Simulation summary

Q: What does DFT-r2SCAN give for Sr2Ir3Au (#166)?
A: The c-axis resistivity scaling figure of merit (ρ_0λ) is 20.31 10⁻¹⁶ Ω m².

Q: What does AM05 give for half-Heusler TiPtGe (#216) ((001)-plane biaxial strain: +1.6%, cell clamped out of plane)?
A: The calculated minimum direct energy gap is 1.705 eV.

Q: What does rev-vdW-DF2 give for SnSbSe (#31) (remark: doubtful: it includes the strain energy of another functional's geometry)?
A: The ΔE_f is -0.08 eV per atom.

Task: estimate the PET-OMat-S (machine-learned potential) result for Be2Si2P3As (C2).
Answer: V/N 17.4 A^3/atom